crystal & space group & system & functional & remark & result & measured \\
\hline
Pb$_2$MgCrO$_6$ & #87 & - & GGA-PBEsol & - & density of states N(E) averaged over approximately E$_F$ ± 0.2 eV 0.129 states/eV per atom & - \\
cubic Mn$_3$Ga & #225 & - & AM05+SOC & - & density of states N(E) averaged over approximately E$_F$ ± 0.2 eV 1.122 states/eV per atom; highest spin magnetic moment among all atomic sites 2.508 Bohr magnetons; maximum on-site orbital magnetic moment (absolute value) 0.034 Bohr magnetons & Mn3Ga (D0_22, I4/mmm): ordered moment 3.29 μB (for Mn, 2b site, total magnitude, tilted 21 deg from c-axis, neutron diffraction) \\
ordered Sn$_{0.25}$Ge$_{0.75}$ & #115 & -0.5% equibiaxial strain in (001) & MN15-L & - & density of states N(E) averaged over approximately E$_F$ ± 0.2 eV 0.015 states/eV per atom & - \\
YSc$_2$Rh$_3$ & #123 & - & LDA & doubtful & density of states N(E) averaged over approximately E$_F$ ± 0.2 eV 0.358 states/eV per atom & - \\
Sr$_2$NiAl$_2$Ga & #187 & - & OFR2 & - & density of states N(E) averaged over approximately E$_F$ ± 0.2 eV 0.729 states/eV per atom & - \\
B19 MoRh & - & - & HSE & - & density of states N(E) averaged over approximately E$_F$ ± 0.2 eV 0.586 states/eV per atom; ⟨v$_F$⟩ 7.009 10⁵ m/s & - \\
La2Pt2Al & Immm & - & MS-B86bl & - & density of states N(E) averaged over approximately E$_F$ ± 0.2 eV 0.745 states/eV per atom & - \\
CuGaSn & #129 & - & GGA-PBEsol & - & density of states N(E) averaged over approximately E$_F$ ± 0.2 eV 0.369 states/eV per atom; directionally averaged bare plasma frequency 7.787 eV; ab-plane unscreened plasma frequency 8.149 eV; intraband plasma frequency ω$_p$ (E ∥ c) 7.008 eV; ρ × λ (directional average) 9.445 10⁻¹⁶ Ω m²; basal-plane resistivity scaling figure of merit (ρ$_{0λ}$) 8.611 10⁻¹⁶ Ω m² & - \\
AgNi$_4$Sn & #216 & keeping the AgCu$_4$Sn lattice & optB86b-vdW & - & density of states N(E) averaged over approximately E$_F$ ± 0.2 eV 1.214 states/eV per atom & - \\
Ta3W5 & P4/mmm & - & r2SCAN+SOC & - & density of states N(E) averaged over approximately E$_F$ ± 0.2 eV 0.437 states/eV per atom & - \\
Zr$_2$N & #164 & - & r²SCAN & - & density of states N(E) averaged over approximately E$_F$ ± 0.2 eV 0.901 states/eV per atom; ⟨v$_F$⟩ 2.687 10⁵ m/s; directionally averaged bare plasma frequency 3.911 eV; ab-plane unscreened plasma frequency 3.856 eV; intraband plasma frequency ω$_p$ (E ∥ c) 4.020 eV; ρ × λ (directional average) 10.85 10⁻¹⁶ Ω m² & - \\
NiB$_4$ & #166 & -1% equibiaxial strain in (0001) & SG4 & - & density of states N(E) averaged over approximately E$_F$ ± 0.2 eV 0.166 states/eV per atom; strain energy 1.917 meV/atom; direction-averaged in-plane stress σ$_{ip}$ (positive for tension) -4.170 GPa & - \\
Si$_7$C & #115 & pressure: 15 GPa & rMS-RPBEl & - & density of states N(E) averaged over approximately E$_F$ ± 0.2 eV 0.053 states/eV per atom & - \\
ε-Cu3Sn & Pmmn & - & optB86b-vdW & - & density of states N(E) averaged over approximately E$_F$ ± 0.2 eV 0.263 states/eV per atom & - \\
NbW & #227 & - & r2SCAN+D3(BJ) & - & density of states N(E) averaged over approximately E$_F$ ± 0.2 eV 0.629 states/eV per atom; ⟨v$_F$⟩ 7.497 10⁵ m/s; directionally averaged bare plasma frequency 8.101 eV; ρ × λ (directional average) 6.772 10⁻¹⁶ Ω m²; energy per atom referenced to the Cmmm structure -21.38 meV/atom & - \\
YTi$_2$N$_3$ & #164 & - & HISS & - & density of states N(E) averaged over approximately E$_F$ ± 0.2 eV 0.267 states/eV per atom; shear modulus (VRH average) 166.4 GPa; E$_{Hill}$ 412.7 GPa; C11 451.8 GPa; C12 124.7 GPa; C13 187.2 GPa & - \\
Co$_2$RhAl$_3$ & #65 & - & r²SCAN & - & density of states N(E) averaged over approximately E$_F$ ± 0.2 eV 0.360 states/eV per atom & - \\
HfPt$_5$ & #65 & - & GGA-PBEsol & - & density of states N(E) averaged over approximately E$_F$ ± 0.2 eV 0.731 states/eV per atom; shear modulus (VRH average) 96.75 GPa; E$_{Hill}$ 258.3 GPa; ν$_H$ 0.335; polycrystalline longitudinal elastic wave velocity v$_l$ 4.361 km/s; transverse wave speed c$_T$ in a polycrystalline solid 2.174 km/s & - \\
ordered Si$_{0.5}$Ge$_{0.125}$Sn$_{0.375}$ & #160 & -2% equibiaxial strain in (0001) & TM & - & density of states N(E) averaged over approximately E$_F$ ± 0.2 eV 0.213 states/eV per atom & - \\
MoPt2-type WPt$_2$ & - & pressure: 12 GPa & HISS & - & density of states N(E) averaged over approximately E$_F$ ± 0.2 eV 0.388 states/eV per atom; ⟨v$_F$⟩ 7.510 10⁵ m/s & - \\
TiCo4Cu3 & I4/mmm & on the lattice of TiCo4Al3 & GGA-PBEsol & - & density of states N(E) averaged over approximately E$_F$ ± 0.2 eV 1.067 states/eV per atom; spin polarisation in the vicinity of the Fermi level -73.58 %; highest spin magnetic moment among all atomic sites 0.914 Bohr magnetons & - \\
MnCo$_2$Ge & #225 & -3% equibiaxial strain in (001) & HSE & - & density of states N(E) averaged over approximately E$_F$ ± 0.2 eV 0.369 states/eV per atom; spin polarisation in the vicinity of the Fermi level -9.48 %; highest spin magnetic moment among all atomic sites 3.590 Bohr magnetons; strain energy 15.93 meV/atom; direction-averaged in-plane stress σ$_{ip}$ (positive for tension) -8.030 GPa & unstrained MnCo2Ge (L21, Fm-3m): ordered moment 3.6 μB (for Mn) \\
CdAu$_5$Al & #123 & - & LDA & - & density of states N(E) averaged over approximately E$_F$ ± 0.2 eV 0.303 states/eV per atom & - \\
Sn2SiC & P3m1 & +1% uniaxial strain along [0001] & r²SCAN & - & density of states N(E) averaged over approximately E$_F$ ± 0.2 eV 0.155 states/eV per atom; ⟨v$_F$⟩ 3.509 10⁵ m/s & - \\